Computed values

Formula & Case & Method & Remark & Core-level Hf 4f7/2 binding-energy shift (relative to the substrate's own line) [eV] \\
\hline
bare monoclinic HfO2(001) & surface Hf atom (bonded to 6 O; 0.9 Å below the adsorbate-free surface's top heavy atom) beside reacted SiHMe3 (split into C3H9Si (on Hf and O) and H (on Hf)), coverage 0.95 per nm² & PBEsol ΔSCF on r2SCAN+rVV10 geometries & its lab check passed, but had no case like this; the surface is metastable, as it has a lower form; other products may be lower; less sure for a transition metal in a compound & -0.03 \\